Compound & Symmetry & Case & lab value & Functional & Remark & Result \\
\hline
Fe4Co3Ni & Cmmm & +1.5% uniaxial strain along [010] & - & GGA-PBE & - & atomic volume 11.5 Å^3/atom \\
ordered GaP$_{0.25}$As$_{0.75}$ & Pmm2 & - & - & GGA-PBE & - & atomic volume 23.3 Å^3/atom \\
CsTlBr2 & P-3m1 & - & - & GGA-PBE & - & E$_{form}$ -1.38 eV/atom \\
PbSi$_{2}$N$_{4}$ & I-42d & - & - & GGA-PBE & without LO-TO splitting & maximum zone-center phonon frequency (no LO-TO splitting) 889 cm^-1 \\
LiFeC2O6 & R32 & +0.75% uniaxial strain along [0001] & - & GGA-PBE & - & maximum spin magnetic moment on a single atom 4.023 μB; E$_{strained}$ − E$_{unstrained}$ 0.079 meV per atom; σ$_{uniaxial}$ (tensile > 0) 0.823 GPa \\
titanium aluminide (TiAl) & P-6m2 & +2% biaxial strain in the (0001) plane & - & GGA-PBE & - & atomic volume 17.1 Å^3/atom \\
CsPbIF$_{2}$ & P4/mmm & - & - & SevenNet-l3i5 (machine-learned potential) & - & lowest optical phonon frequency at Γ (imaginary shown as negative) -110.8 cm^-1 \\
GeSc4Te7 & P-3m1 & +0.8% biaxial strain in the (0001) plane & - & vdW-DF-cx & - & electron effective mass m* 0.67 mₑ \\
HfSn$_{3}$Se$_{8}$ & Pm-3m & at 8 GPa & - & GGA-PBEsol & - & atomic volume 22.4 Å^3/atom \\
Sr$_{2}$GdAu$_{2}$ & Pnnm & - & - & PBE+U & - & a-axis length 8.504 angstrom; cell length b 8.538 angstrom; lattice parameter c 8.378 angstrom \\
Pt2SSe2Te & P3m1 & - & - & DFT-LDA & - & density of states within about 0.2 eV of the Fermi energy 0.535 states/eV per atom \\
CaCd$_{2}$PSb & P3m1 & - & - & GGA-PBEsol & - & B$_{0}$ 53 GPa \\
ordered Ga$_{0.5}$Al$_{0.5}$P & P-4m2 & - & - & MACE-MPA-0 (machine-learned potential) & - & C44 56.80 GPa \\
HfTiV2O8 & Pm & +2.4% biaxial strain in the (010) plane & - & HSE03 & doubtful: it includes the strain energy of another functional's geometry & E$_{strained}$ − E$_{unstrained}$ 9.918 meV per atom \\
cubic cesium antimonide & - & - & band gap 1.6 eV (DO3) & HSE & - & calculated band gap 1.24 eV \\
Hf$_{3}$SiNb$_{2}$N$_{6}$ & P-3m1 & - & - & WC & - & density of states within about 0.4 eV of the Fermi energy 0.323 states/eV per atom \\